| Compound | Symmetry | Method | Heat of formation [eV/atom] | lab value |
|---|---|---|---|---|
| ordered Mg0.5Hg0.5SiP2 | I-4 | r2SCAN | -0.33 | - |
| Cu3As | P63/mmc | r2SCAN+rVV10 | 0.04 | Cu3As (phase not stated): formation enthalpy -2.8 kcal/mol, or -0.0304 eV/atom (298 K) |
| Na4Ni7O16 | P-1 | PBEsol | -1.04 | - |
| HfZr3C2 | P-3m1 | r2SCAN | -0.70 | - |
| Ba4La3Ge13 | Cmcm | r2SCAN | -0.66 | - |
| Au3Ti10N9 | P-3m1 | r2SCAN | -1.64 | - |
| Sr5Ru3H16 | R3m | r2SCAN | -0.63 | - |
| Mg3Co4ZnSnGe3 | P4/nmm | r2SCAN | -0.14 | - |
| Pd9Au2Hg2InSb2 | Cmmm | r2SCAN | -0.34 | - |
| ZnSnBrF3 | R3m | r2SCAN+rVV10 | -2.05 | - |
| Ba24Mo7SeO48 | P-1 | r2SCANh | -2.70 | - |
| Cd14GeSe16 | Cm | r2SCAN+rVV10 | -0.65 | - |
| Pb26BeS27 | I4/mmm | r2SCAN+rVV10 | -0.65 | - |
| Sc6SiSe5 | C2/m | r2SCAN | -1.70 | - |
| Bi3O3(AsO4) | R3m | r2SCAN | -1.32 | - |
| Ba4NiO5 | I4/m | r2SCAN | -2.23 | - |
| Si18S35 | P1 | r2SCAN+rVV10 | -0.70 | - |
| TlAsTeO6 | Imma | r2SCAN | -1.12 | - |
| ordered PbZr0.75Ti0.25O3 | Pm | r2SCAN+rVV10 | -2.71 | - |
| AuIn5Se8 | P-42m | r2SCAN+rVV10 | -0.58 | - |
| HfPt5Si | P4/mmm | r2SCAN | -1.03 | - |
| Hf10C6As5 | P-6m2 | r2SCAN | -1.00 | - |
| ordered Cd0.5Zn0.5 | P-6m2 | r2SCAN | 0.12 | - |
| CaSnN2 | R-3m | r2SCAN | -0.60 | - |